(100) Ba$_{3}$SiS$_{5}$ surface [Pnma, No. 62], Ba-terminated, with S and 2 S beneath by r2SCAN+rVV10 → surface energy 0.66 J/m²